Simulation summary

formula	symmetry	system	theory	remark	result
Ga4Al2P3As3	Pm	neutral Al-on-As antisite (site 1 of 3), 24-atom cell	r2SCAN	doubtful	total magnetization of the cell 0.228 μB; highest spin moment of any atom 0.040 μB
Ga₄N₂PAs	No. 25	-	HSE06	-	calculated highest occupied to lowest unoccupied eigenvalue gap 0.000 eV